gaseous CoCl2(C2H4), name: dichloro(ethylene)cobalt
functional: G0W0@ωB97X-D3(BJ)//ωB97X-D3(BJ)
remark: not checked against measurements
electron binding energy of occupied level 13, numbered downward from the highest with degenerate levels taken together: 13.0 eV
electron binding energy of occupied level 14, numbered downward from the highest with degenerate levels taken together: 13.4 eV
electron binding energy of occupied level 15, numbered downward from the highest with degenerate levels taken together: 13.5 eV
electron binding energy of occupied level 16, numbered downward from the highest with degenerate levels taken together: 14.0 eV
electron binding energy of occupied level 17, numbered downward from the highest with degenerate levels taken together: 14.4 eV
electron binding energy of occupied level 18, numbered downward from the highest with degenerate levels taken together: 14.6 eV

the aqueous cleavage of the Ge-O bond of Ge(OGeH3)2(OH)-OGeH3 (a cluster model of GeO2) by H2O2 (keeping its O-O bond), 3 further explicit waters, etchant at 1 mol/L, associative path
functional: ωB97M-V/SMD//B3LYP-D4
remark: this method missed its lab check; in ωB97M-V/SMD it lies below a neighboring minimum, so is no barrier from that side
ΔG$_{TS1}$ vs. isolated reactants (Ge–O bond making plus 2 H transfers, T = 25 °C): 66.7 kJ/mol
relative free energy of the second transition structure (H transfer) at 25 °C, with the sum of the isolated reactants set to zero: 63.3 kJ/mol